{"compound": "tetragonal Ag₂ZnSnTe₄", "space_group": "I4̄2m", "method": "r2SCAN+rVV10", "electrons per atom (filled shells, Ag 4d)": 9.9, "band centre from the Fermi level (filled shells, Ag 4d) [eV]": -4.14, "electrons per atom (filled shells, Zn 3d)": 10, "band centre from the Fermi level (filled shells, Zn 3d) [eV]": -7.39, "electrons per atom (filled shells, Sn 5s)": 1.4, "band centre from the Fermi level (filled shells, Sn 5s) [eV]": -8.40}